At the r2SCAN+rVV10 level, CrPSe₄ (C2/m) (at 600 K) shows a cutoff frequency for 50% of the phonon heat transport of 36 cm^-1 and a cutoff frequency for 90% of the phonon heat transport of 93 cm^-1.